r2SCAN + spin-orbit coupling run on Cs₂SnI₂Cl₄ (I4/mmm) finished: valence-band spin splitting Δ_v = 0.00 meV, linear-in-k valence-band spin-splitting parameter = 0.00 eV Å, conduction band spin-splitting energy = 0.00 meV, conduction band spin splitting parameter α_c = 0.00 eV Å
r2SCAN+rVV10 run on C₂₅H₂₀Cl₄O₈S₄Si (I4̄) finished: O 2p orbital occupancy per atom = 4.3, O 2p-band center vs. VBM (occupied states) = -4.98 eV, S 3p orbital occupancy per atom = 3.7, S 3p-band center vs. VBM (occupied states) = -3.54 eV, Cl 3p orbital occupancy per atom = 5.0, Cl 3p-band center vs. VBM (occupied states) = -3.68 eV
r²SCAN run on SmCr2B6 (Immm) finished: cell volume per atom = 9.4 Å^3/atom
r²SCAN run on Hf₂ZrBi intermetallic (P4/mmm) finished: resistivity × MFP, worst axis = 14.7 ×10⁻¹⁶ Ω m²
r2SCAN+U+rVV10 run on NiC₄O₄·6H₂O (P2₁/c) finished: enthalpy of formation = -0.96 eV/atom
r²SCAN run on yttrium manganese tin sulfide (Y₆MnSn₂S₁₄) (P3) finished: Sn–S nearest-neighbor distance = 2.37 angstrom, Mn–S nearest-neighbor distance = 2.52 angstrom, Y–S nearest-neighbor distance = 2.71 angstrom
r²SCAN run on calcium yttrium sulfide (CaY₅S₆) (C2/m) finished: reflectivity at 450 nm = 20 %, reflectivity at 550 nm = 73 %, reflectivity at 633 nm = 85 %, reflectivity at 650 nm = 86 %
r2SCAN+rVV10 run on C28H30N4NiO8 (P-1) finished: hole effective mass at 2° from [101] = 17 m_e
r²SCAN run on hafnium rhodium germanide (HfRh₃Ge₂) (P6₃/mmc) finished: L* = 72, CIELAB a* (+ red, − green) = 1, CIELAB b* = 0.00, CIELAB chroma C* = 1
r²SCAN run on TaRhPd intermetallic (Cmcm) finished: Ta 5d partial density of states at the Fermi level per eV per Ta atom = 0.31, Rh 4d partial density of states at the Fermi level per eV per Rh atom = 0.25, Pd 4d partial density of states at the Fermi level per eV per Pd atom = 0.061
r2SCAN+rVV10 run on potassium hafnium bromide (K₂HfBr₆) (Fm3̄m) finished: energy above hull (E_hull) = 17 meV per atom, cohesive energy = 3.75 eV/atom, volumetric mass density = 4.25 g/cm³, SOC-corrected formation energy = -1.806 eV/atom
r2SCAN+U+rVV10 run on TlMo₂O₂Cl₇ (P1̄) finished: a-axis hole effective mass = 1.9 m_e